According to r2SCAN, Pd6InTe2 in P-62m has a reflectivity for light of wavelength 450 nm of 53 %, a reflectivity for light of wavelength 550 nm of 55 %, a reflectivity for light of wavelength 633 nm of 59 % and a reflectivity for light of wavelength 650 nm of 60 %.
According to r2SCAN+rVV10, ScIn2Se4 in R-3m has a bulk resistivity times mean free path along the axis where the product is largest of 35.3 ×10⁻¹⁶ Ω m².